Simulation summary

| Formula | System | Theory | Remark | Total energy relative to the wurtzite structure [meV per formula unit] |
|---|---|---|---|---|
| layered hexagonal ZnO doped with 4.17 cat% Mn, held flat | fully relaxed Zn₄₆Mn₂O₄₈ supercell, one special quasi-random structure | PBEsol | not checked against measurements; a structure has almost no gap, so the k-mesh may be too coarse | 115.8 |